Calculated properties

compound	system	theory	remark	vertical dissociation energy for removing a neutral hafnium atom at fixed geometry [eV]
m-HfO2(-111) bearing 2.3 nm⁻² terminal and 2.3 nm⁻² bridging OH, then with F substituted for OH at 3.1 nm⁻²	recoil ejection of Hf from the surface, outward normal recoil of Hf (6 Hf-O, 1 Hf-F surface bonds, depth 2.01 Å below the top atom), cell area 1.31 nm², 0 K	r²SCAN+rVV10 on r²SCAN geometries	not checked against measurements	25.83